formula	space group	system	theory	DOS within ~0.2 eV of EF [states/eV per atom]
Ba2Zn	I4/mcm	(101) surface, 13.7 Å film	optPBE-vdW	1.360